First-principles data

Compound, Space group, System, Method, Remark, Result
Ga4Al4N2As5P, "Cm, monoclinic", -, DFT (LDA), doubtful: it includes the strain energy of another functional's geometry, E_form -0.5 eV/atom
ordered RuGe0.5Si0.5 (100) surface, "P21, monoclinic", 14.4 Å thin film, DFT-PBEsol, doubtful: it includes the strain energy of another functional's geometry, surface energy γ 2.1 J/m^2